Simulation summary

compound	space group	system	theory	result
ordered GaSe₀.₅S₀.₅	-	2D slab, +1% biaxial strain in its plane	PBEsol	E_strained − E_unstrained 1.504 meV/atom; mean in-plane 2D stress (positive = tensile) 0.966 N/m
TiO₂-II	Pbcn	-0.5% biaxial strain in the (010) plane	PET-MAD-S 1.6+D3(BJ) (machine-learned potential)	E_strained − E_unstrained 0.536 meV/atom; average of the two in-plane principal stresses (tension taken as positive) -1.721 GPa
Al₂NiPt	P2₁	-1.6% biaxial strain in the (010) plane	MACE-MPA-0 (machine-learned potential)	E_strained − E_unstrained 6.432 meV/atom; average of the two in-plane principal stresses (tension taken as positive) -4.820 GPa
Co₂LaBaO₆	P4/mmm	+1% biaxial strain in the (001) plane	MACE-MPA-0 (machine-learned potential)	E_strained − E_unstrained 0.868 meV/atom; average of the two in-plane principal stresses (tension taken as positive) 1.106 GPa
SnSi₅C₆	R3	-1.5% uniaxial strain along [1-100]	PET-OMat-S (machine-learned potential)	E_strained − E_unstrained 3.218 meV/atom; σ (uniaxial, tension positive) -6.149 GPa
tetragonal SnSrO₃	I4/mcm	+1.5% biaxial strain in the (100) plane	rigid-ion Morse (force field)	E_strained − E_unstrained 5.549 meV/atom; average of the two in-plane principal stresses (tension taken as positive) 4.328 GPa
In₄SbAs₂P	P4̄2m	-3% biaxial strain in the (110) plane	PBEsol	E_strained − E_unstrained 16.64 meV/atom; average of the two in-plane principal stresses (tension taken as positive) -3.038 GPa
Hf₂SrPbO₆	Pmm2	+2.25% shear strain between [010] and [100]	SevenNet-l3i5 (machine-learned potential)	E_strained − E_unstrained 1.717 meV/atom; τ_shear 1.698 GPa